With ωB97M-V//ωB97X-D3(BJ), we obtain for gaseous AlCl2Br (name: bromodichloroaluminium) an Al(3s) character of the attached electron's orbital at the anion's equilibrium geometry of 38 %, an Al(3p) character of the attached electron's orbital at the anion's equilibrium geometry of 27 %, a Cl(3p) character of the attached electron's orbital at the anion's equilibrium geometry of 16 %, a Br(4p) character of the attached electron's orbital at the anion's equilibrium geometry of 10 %, a proportion of the additional electron's orbital in the relaxed negative ion not described by the free atoms' occupied shells of 9 % and a √⟨r²⟩ of the excess-electron orbital at the anion's equilibrium structure of 2.1 Å.
With ωB97M-V//ωB97X-D3(BJ), we obtain for gaseous AlPhCl (name: chloro(phenyl)aluminium) an Al(3s) character of the attached electron's orbital at the anion's equilibrium geometry of 41 %, an Al(3p) character of the attached electron's orbital at the anion's equilibrium geometry of 31 %, a C(2p) character of the attached electron's orbital at the anion's equilibrium geometry of 10 %, a Cl(3p) character of the attached electron's orbital at the anion's equilibrium geometry of 7 %, a proportion of the additional electron's orbital in the relaxed negative ion not described by the free atoms' occupied shells of 6 % and a √⟨r²⟩ of the excess-electron orbital at the anion's equilibrium structure of 2.0 Å.
With ωB97M-V//ωB97X-D3(BJ), we obtain for gaseous AlCl2(StBu) (name: (tert-butanethiolato)dichloroaluminium) an Al(3s) character of the attached electron's orbital at the anion's equilibrium geometry of 34 %, an Al(3p) character of the attached electron's orbital at the anion's equilibrium geometry of 29 %, a Cl(3p) character of the attached electron's orbital at the anion's equilibrium geometry of 14 %, a S(3p) character of the attached electron's orbital at the anion's equilibrium geometry of 12 %, a proportion of the additional electron's orbital in the relaxed negative ion not described by the free atoms' occupied shells of 10 % and a √⟨r²⟩ of the excess-electron orbital at the anion's equilibrium structure of 2.1 Å.
Calculations on gaseous AlCl(NEtMe) (name: chloro(ethylmethylamido)aluminium) with ωB97M-V//ωB97X-D3(BJ) yield an Al(3s) character of the attached electron's orbital at the anion's equilibrium geometry of 49 %, an Al(3p) character of the attached electron's orbital at the anion's equilibrium geometry of 28 %, a Cl(3p) character of the attached electron's orbital at the anion's equilibrium geometry of 9 %, a proportion of the additional electron's orbital in the relaxed negative ion not described by the free atoms' occupied shells of 5 % and a √⟨r²⟩ of the excess-electron orbital at the anion's equilibrium structure of 2.0 Å.